Within r2SCAN, Ag8Li (space group P-3m1) (-1.5% uniaxial strain along [0001]) is found to have an a of 2.918 Å, a c of 20.67 Å, a volumetric mass density of 9.479 g cm⁻³, a mean nearest-neighbour distance of 2.827 Å, a minimum first-shell coordination distance d_min of Ag of 2.741 Å and a maximum distance from Ag to its first-shell neighbors of 2.918 Å.